Q: What does PET-OMat-S (machine-learned potential) give for IrNiSn4 (P4/mmm)?
A: The formation energy is -0.24 eV per atom.